{"formula": "the reaction NH3* + I* → NH2* + HI* on Al-terminated θ-CuAl2(001)", "xc": "harmonic transition-state theory on rev-vdW-DF2", "remark": "this method missed its lab check on barriers; the barrier may be too low, as DFT didn't follow the whole path; a lower minimum lies just before the saddle", "log10 of the forward rate constant in s⁻¹ (200 °C, per site at unit coverages)": -3.2, "log10 of the forward rate constant in s⁻¹ (300 °C, per site at unit coverages)": -0.1, "log10 of the forward rate constant in s⁻¹ (400 °C, per site at unit coverages)": 2.1}
{"formula": "dissociation step *CH3C(CH2)(CH3)N → *CH3C(CH3)N + *CH2 on the (110) facet of Mo", "xc": "harmonic transition-state theory on r²SCAN+rVV10//rev-vdW-DF2", "remark": "the same calculation in rev-vdW-DF2 missed its lab check on barriers", "log10 of the forward rate constant in s⁻¹ (200 °C)": 8.2, "log10 of the forward rate constant in s⁻¹ (300 °C)": 9.1, "log10 of the forward rate constant in s⁻¹ (400 °C)": 9.8, "log10 of the backward rate constant in s⁻¹ (300 °C, per site at unit coverages)": 4.1}
{"formula": "wurtzite-type AlN with calcium substituted on 4.17% and vanadium on 2.08% of the cation sites", "case": "zero stress, single Al45Ca2VN48 SQS, monodomain state", "xc": "DFT-PBEsol", "remark": "not checked against measurements", "elastic constant C11 [GPa]": 347, "elastic constant C12 [GPa]": 134, "elastic constant C13 [GPa]": 111, "elastic constant C33 [GPa]": 316, "elastic constant C44 [GPa]": 102}
{"formula": "Ni3Zr2Si4", "sg": "Cmce", "case": "after r2SCAN structural relaxation, unit cell with a < c < b", "xc": "DFT-PBEsol", "product ρλ of resistivity and mean free path (constant mean free path, along a) [×10⁻¹⁶ Ω m²]": 15.0, "product ρλ of resistivity and mean free path (constant mean free path, along b) [×10⁻¹⁶ Ω m²]": 35.5, "product ρλ of resistivity and mean free path (constant mean free path, along c) [×10⁻¹⁶ Ω m²]": 19.7, "product ρλ of resistivity and mean free path (constant mean free path, from the conductivity's mean over directions) [×10⁻¹⁶ Ω m²]": 20.6}
{"formula": "amorphous In2O3", "case": "O atom (bonded to 3 In; 2.02 Å from the defect) at an O vacancy holding two H (charge +2; as one H on metal and a hydroxyl; the missing O was bonded to 4 In; nearest metals In at 2.0 Å, In at 2.1 Å, In at 2.7 Å, In at 2.8 Å and In at 3.8 Å)", "xc": "LAK on r²SCAN geometries", "remark": "such values missed their lab check; a learned potential made the glass", "quadrupole coupling C_Q of ¹⁷O [MHz]": 4.47}
{"formula": "a 3-atom Co cluster on bare MgO(100)", "case": "lowest heaped or upright form", "xc": "r²SCAN+rVV10", "shortest Co-Co distance within the cluster [Å]": 2.19, "shortest distance to a surface O atom [Å]": 1.88, "net Bader charge on the cluster [e]": -0.24, "net Hirshfeld spin moment on the cluster [μB]": 5.2, "adhesion energy against the free cluster frozen in this shape (positive if bound) [eV]": 2.71}
{"formula": "a-HfO2 slab with 6.7 surface OH per nm²", "case": "reaction [C4H9S]* + HfCp2Me2 → Me* + [C4H9S]Hf(C5H5)2Me (HfCp2Me2 = bis(cyclopentadienyl)dimethylhafnium) at a full inhibitor layer of butanethiol (bound by BuSH + OH* → C4H9S* + H2O; 3.3 per nm²), slab cell with a surface area of 1.19 nm²", "xc": "HSE06-D3(BJ)//r²SCAN+rVV10", "remark": "not checked against measurements; one patch of a glass that a learned potential made", "reaction energy (from the separated reactants to the adsorbed products) [eV]": 0.24}
{"formula": "β-trisilicon tetranitride", "sg": "P63/m", "case": "H–O defect pair (H_i–O_i), total spin moment of 0 μB in the +1 charge state and 1 μB in the 0 charge state", "xc": "DD-r²SCAN", "remark": "one charge is never the lowest (negative U); such values missed their lab check", "effective phonon energy (charge +1, along the +1/0 configuration coordinate) [meV]": 106, "relaxation energy (charge 0, from the geometry of charge +1) [eV]": 4.23, "Huang Rhys factor (charge 0, from the geometry of charge +1)": 75, "effective phonon energy (charge 0, along the +1/0 configuration coordinate) [meV]": 55}
{"formula": "bare TiN(100)", "case": "reaction [C2H6N]* + Mo(C6H6)2 → [C2H6N]Mo(C6H6)* + C6H6 at a full inhibitor layer of bis(dimethylamino)dimethylsilane (bound by SiMe2(NMe2)2 → SiC4H12N* + C2H6N*; 1.1 per nm²), 1.78 nm² cell", "xc": "rev-vdW-DF2//r²SCAN+rVV10", "remark": "not checked against measurements; from a constrained structure, not a true saddle; its electronic state is in doubt; the true top may be higher", "activation barrier (from the adsorbed state) [eV]": 2.11}
{"formula": "Si (Fd-3m) doped with 0.781 at.% substitutional As (3.9×10²⁰ cm⁻³)", "case": "neutral impurities periodically arranged on sites of -43m symmetry, cell dimensions from r2SCAN for the undoped crystal", "xc": "DFT (r2SCAN)", "remark": "not checked against measurements", "mean nearest-neighbor distance of As [Å]": 2.429, "displacement of As from the lattice site [Å]": 0.00, "mean nearest-neighbor distance of the replaced atom in the undoped host [Å]": 2.357}
{"formula": "amorphous InGaZnO4 containing an F_i defect", "case": "charge -1, as a fluoride ion, with F bonded to Zn at 2.08 Å, In at 2.20 Å, Zn at 2.39 Å, Zn at 2.50 Å", "xc": "DFT (r2SCAN)", "remark": "a learned potential made the glass", "highest harmonic wavenumber of the defect's atoms, with the host held [cm-1]": 318, "Bader charge of that F [e]": -0.81}
{"formula": "polar orthorhombic (Pca21) ZrO2 with Cr on 6.25% of the cation sites and compensating vacancies on 1.56% of the O sites", "case": "fully relaxed, one Zr30Cr2O63 SQS, uniform switching through the tetragonal P4_2/nmc structure", "xc": "DFT (LDA)", "remark": "the same calculation in r2SCAN+rVV10 missed its lab check; real films switch at far lower fields", "intrinsic coercive field from the path's steepest slope (forward) [MV/cm]": 18.1, "intrinsic coercive field from the path's steepest slope (backward) [MV/cm]": 8.8}
{"formula": "amorphous Al2O3 on SnO(001)", "case": "Sn atom (bonded to 4 O at 2.13 to 2.23 Å and 1 Al at 2.96 Å; 1.9 Å into the SnO from the interface) in a stack", "xc": "PBEsol ΔSCF on HSE06+D3(BJ) geometries", "remark": "atoms' shifts narrowly missed their lab check; one small model of the interface", "core-level Sn 3d binding-energy shift (relative to the mean line inside the SnO) [eV]": -0.02, "initial-state part of the Sn 3d shift (relative to the mean line inside the SnO) [eV]": -0.20, "final-state (screening) part of the Sn 3d shift (relative to the mean line inside the SnO) [eV]": 0.18}
{"formula": "alpha-aluminium trifluoride", "sg": "R-3c", "case": "Na at an interstitial site", "xc": "r²SCAN with HSE06 band edges", "remark": "a lower state may be missing; a further charge may be stable", "highest stable charge [e]": 1, "lowest stable charge [e]": 0.00}
{"formula": "tetragonal P42/nmc ZrO2 with In and Ta substituting 12.5% and 12.5% of the cations, respectively", "case": "σ = 0, single SQS configuration, Zr24In4Ta4O64", "xc": "r²SCAN+rVV10", "effective coordination number of O": 3.1, "mean bond length of O [Å]": 2.118}
{"formula": "3C-SiC", "sg": "F-43m", "case": "Al on Si's site, charge -1, no free-carrier scattering, 1e20 defects/cm³", "xc": "HSE06 (partly with r²SCAN force constants) + T-matrix and Boltzmann transport", "remark": "the same calculation in r2SCAN missed its lab check on dopants that give free carriers; the defect's scattering is probably a little low", "reduction of the lattice thermal conductivity at 300 K [%]": 14, "added thermal resistivity at 300 K [m K/kW]": 0.31}
{"formula": "amorphous InGaZnO_x (In/Ga/Zn molar ratio 1/1/4)", "case": "O atom (neighbours Ga at 1.83 Å (which has 4 O), Ga at 1.85 Å (3 O), Zn at 1.97 Å (4 O); 2.92 Å from the defect) at an O vacancy (charge +1; the missing O was bonded to 1 In, 1 Ga and 2 Zn; nearest metals Ga at 1.8 Å, Zn at 2.0 Å, In at 2.5 Å, Zn at 2.6 Å and Ga at 3.2 Å)", "xc": "LAK on r²SCAN geometries", "remark": "a learned potential made the glass; this form is never the stable one in HSE06", "net s spin on the atom (in its PAW sphere) [electrons]": 0.003, "net p spin on the atom (in its PAW sphere) [electrons]": 0.059}
{"formula": "diamond cubic Si", "sg": "Fd-3m", "case": "Mg on Si's site, charge 0, spin 1, about C3v symmetry", "xc": "DD-PBE0 on HSE06 geometries", "remark": "such values missed their lab check; not corrected for spin contamination", "zero-field splitting D (spin-spin part only) [MHz]": 436, "size of the zero-field splitting E (spin-spin part only) [MHz]": 0.00}
{"formula": "a-Al2O3 slab with 7.2 surface OH per nm²", "case": "reaction O-[C4H12NSi]* + WF6 → O-WF5* + [C4H12NSi]F at a full inhibitor layer of bis(dimethylamino)dimethylsilane (bound by SiMe2(NMe2)2 + H* → SiC4H12N* + C2H7N; 1.8 per nm²), 1.11 nm² periodic slab, gas held at 10 Pa", "xc": "transition-state theory on rev-vdW-DF2//r²SCAN+rVV10", "remark": "not checked against measurements; an unconfirmed saddle; one patch of a glass that a learned potential made; the slab has a lower form; with estimated vibrations", "log10 of the rate constant of the reaction from the adsorbed state in s⁻¹ (400 °C)": 1.0}
{"formula": "BCl* dissociation to B* and Cl* on the Ru(0001) surface", "xc": "RPBE//rev-vdW-DF2", "activation barrier from the adsorbed reactant [eV]": 0.89}
{"formula": "Rh(CH3NC(CH2)NCH3)(CO)2 adsorbed on Si-terminated MnP-type RhSi(011) (axes b < a < c)", "xc": "rev-vdW-DF2", "net Bader charge on the adsorbate [e]": -1.45, "work function change on adsorption (one adsorbate per 1.58 nm²) [eV]": -0.18, "highest harmonic wavenumber of the adsorbate [cm-1]": 3046}
{"formula": "[Ru(C6H5O7)(OH)(H2O)2]⁻ anion in water", "case": "octahedral, doublet, ligand bound by 1 alcohol O and 2 carboxyl O, protonated at carboxyl O; ligand, in any protonation state: citrate", "xc": "B3LYP-D4/C-PCM with no outer waters", "highest harmonic wavenumber [cm-1]": 3808}
{"formula": "a regular Si-N bond near the interface of nitrided SiO2 on 4H-SiC(11-20)", "case": "0.8 Å into the 4H-SiC from interface 1, total charge 0, reaction: among the atoms of Si-N + H2O, a step that breaks Si-O and O-H and forms Si-O, Si-O and N-H", "xc": "HISS", "remark": "one path at one site in one model; not checked against measurements", "reaction energy (final less initial state) [eV]": 0.55}
{"formula": "[WO2Cl(OH)3]²⁻(aq)", "case": "dist. oct., spin mult. 1", "xc": "ωB97M-V/SMD//B3LYP-D4 with no outer waters", "HOMO energy [eV]": -9.392, "LUMO energy (may be a diffuse state) [eV]": 0.913, "continuum solvation energy [kJ/mol]": -834.6, "dipole moment (about the center of mass) [D]": 3.25}